{"compound": "amorphous InGaZnO_x (In/Ga/Zn molar ratio 3/1/1)", "system": "14 Ga atoms, quenched sample no. 7, free of defects", "method": "HSE06 on r²SCAN geometries", "remark": "such values missed their lab check; a learned potential made the glass", "mean size of the quadrupole coupling C_Q of ⁷¹Ga (over all) [MHz]": 19.0, "mean size of the quadrupole coupling C_Q of ⁷¹Ga (over the 6 bonded to 4 O) [MHz]": 19.8, "mean size of the quadrupole coupling C_Q of ⁷¹Ga (over the 8 bonded to 5 O) [MHz]": 18.4}
{"compound": "amorphous InGaO_x (In/Ga = 1/1)", "system": "36 Ga atoms, quenched sample no. 6, free of defects", "method": "HSE06 on r²SCAN geometries", "remark": "such values missed their lab check; a learned potential made the glass", "mean size of the quadrupole coupling C_Q of ⁷¹Ga (over all) [MHz]": 18.2, "mean size of the quadrupole coupling C_Q of ⁷¹Ga (over the 17 bonded to 4 O) [MHz]": 17.6, "mean size of the quadrupole coupling C_Q of ⁷¹Ga (over the 17 bonded to 5 O) [MHz]": 18.6}